La2GeBr2 (P-3m1) by r2SCAN+D3(BJ) => heat of formation -1.87 eV/atom
CrWB8 (Pmn2_1, orthorhombic) by PBEsol => average volume per atom 7.9 A^3/atom
La3Au2Sn4 (C2/m) by PET-OMAD-S (machine-learned potential) => Voigt–Reuss–Hill shear modulus 21.84 GPa, Hill-averaged Young's modulus 58.40 GPa, Poisson's ratio (Voigt–Reuss–Hill average) 0.337, aggregate compressional wave velocity V_P 3.175 km s⁻¹, transverse sound velocity v_t of the polycrystalline aggregate 1.575 km s⁻¹, elastic Debye temperature θ_D 175.6 K
Cu2HgSiSeS2Te (Cm, monoclinic), +2% [001] uniaxial strain by r2SCAN => average volume per atom 22.3 A^3/atom
CrPt4AuP (P4/mmm) by r2SCAN => transverse sound velocity v_t of the polycrystalline aggregate 1.786 km s⁻¹, elastic Debye temperature θ_D 241.2 K
Ca3Y2MoO9 (P-3m1, trigonal) by HSE06 => average volume per atom 14.5 A^3/atom
Ba2HgAs2 (Cmc2_1, orthorhombic), -2.4% (001) biaxial strain by GW (G0W0 from r2SCAN) => calculated energy band gap 0.54 eV
TaCoSe5 (Cmcm, orthorhombic), +0.75% [100] uniaxial strain by HISS => density of electronic states g(E) within roughly 0.4 eV on either side of the Fermi level 0.318 states/eV per atom
Hf3Ir2PdGaAl2 (Amm2, orthorhombic) by LAK => density of electronic states g(E) within roughly 0.2 eV on either side of the Fermi level 0.194 states/eV per atom
Mg3Cd2ZnTe6 (P-4m2) by BEEF-vdW => average volume per atom 34.9 A^3/atom
Na3CrH6 (C2/m, monoclinic) by B3LYP => onset energy of strong light absorption (abs. coeff. 10/μm) 6.021 eV, spectral reflectance at 589 nm 7.120 %, RI at 589 nm 1.728, absorption index k at 589 nm 0.000, RI at 193 nm 2.502, absorption index k at 193 nm 0.870
La3S4 (R-3m, rhombohedral) by r2SCAN+rVV10 => heat of formation -2.41 eV/atom [experiment: La3S4 (I-43d): formation enthalpy = -401 kcal/mol (298 K)]